Computed values

Within PBEsol+D3(BJ), wurtzite GaSb is found to have a lowest Γ-point phonon frequency excluding acoustic modes (imaginary reported as negative) of 35.24 cm⁻¹.
Within r²SCAN, LaLuY2O6 (space group Pm) (-1% uniaxial strain along [010]) is found to have a longest O–X distance (X = first-shell neighbor) of 3.074 Å and a mean strain normal to the load axis of 0.491 %.
ordered Cd<sub>0.5</sub>Zn<sub>0.5</sub>O (space group P3m1, No. 156) was studied in PET-MAD-S 1.6 (machine-learned potential), where its atomic volume equals 13.9 Å³ per atom.
AlB3N3P (space group P3m1) was studied in PBE+D3(BJ), where its atomic volume equals 8.3 Å³ per atom.